Simulation summary

DFT-PBEsol run on Ga3SbAs2 in P3m1, neutral arsenic vacancy (V_{As}) (site 1 of 4), supercell size: 48 atoms, reference: pure elements (remark: doubtful) finished: defect formation energy = 2.63 eV
optB88-vdW run on HfZrW4 in F-43m, neutral W-on-Zr antisite, 24-atom cell, from the pure elements (remark: doubtful: it includes the strain energy of another functional's geometry) finished: defect formation energy = 1.65 eV